First-principles data

ordered Ba0.5Ca0.5TiO3 (space group Amm2, no. 38) was studied in MACE-MPA-0 (machine-learned potential), where its ΔEf equals -3.2 eV atom⁻¹.
Within PET-OMat-S (machine-learned potential), ordered In0.75Al0.25As0.75Sb0.25 (space group R3m, no. 160) is found to have a ΔEf of -0.2 eV atom⁻¹.
TaSiC2 (space group Pmm2, no. 25) was studied in DFT (r2SCAN) (remark: doubtful: it includes the strain energy of another functional's geometry), where its ΔEf equals 0.5 eV atom⁻¹.
PdNi3Ge2Si2 (space group Pm, no. 6) was studied in DFT-PBEsol, where its ΔEf equals -0.5 eV atom⁻¹.
the tungsten arsenide WAs2 (space group C2/m, no. 12) was studied in r2SCAN+rVV10 (remark: doubtful: it includes the strain energy of another functional's geometry), where its ΔEf equals -0.1 eV atom⁻¹.
Within DFT-PBEsol, VMoN2 (space group P-6m2) (remark: doubtful: it includes the strain energy of another functional's geometry) is found to have a ΔEf of -1.1 eV atom⁻¹.
CoNi3GeSi3 (space group Pm, no. 6) was studied in DFT-PBEsol, where its ΔEf equals -0.5 eV atom⁻¹.
Within DFT-PBE, SbGaAlP3 (space group P3m1) is found to have a ΔEf of -0.1 eV atom⁻¹.
Within DFT-PBEsol, the hafnium tantalum silicide HfTa3Si4 (space group Pmm2, no. 25) (remark: doubtful: it includes the strain energy of another functional's geometry) is found to have a ΔEf of -0.4 eV atom⁻¹.
Within DFT (r2SCAN), zinc-blende HfC (remark: doubtful: it includes the strain energy of another functional's geometry) is found to have a ΔEf of -0.5 eV atom⁻¹. Experimentally, HfC (fcc, Fm-3m) has a formation enthalpy of -209.7 kJ/mol.
Within DFT-PBE, Zr3Ge3N8 (space group R3) (remark: doubtful: it includes the strain energy of another functional's geometry) is found to have a ΔEf of -0.6 eV atom⁻¹.
ordered Sc0.4In0.2Al0.4N (space group R3m, no. 160) (R3m site ordering, fraction of unlike pairs = 12%) was studied in vdW-DF-cx (remark: doubtful: it includes the strain energy of another functional's geometry), where its ΔEf equals -1.5 eV atom⁻¹.
Al4PNS3 (space group P-6m2) was studied in DFT-PBE, where its ΔEf equals -0.4 eV atom⁻¹.
the titanium vanadium silicide Ti3VSi4 (space group Pmmm, no. 47) was studied in DFT (r2SCAN), where its ΔEf equals -0.5 eV atom⁻¹.
Within SevenNet-0 (machine-learned potential), ordered Mg0.25Zn0.75O (space group Pmc2_1, no. 26) (Pmc21 site ordering, fraction of unlike pairs = 42%) is found to have a ΔEf of -1.8 eV atom⁻¹.
Within PET-OMat-S (machine-learned potential), Na5Sr2Bi3 intermetallic (space group I4/mmm, no. 139) is found to have a ΔEf of -0.5 eV atom⁻¹.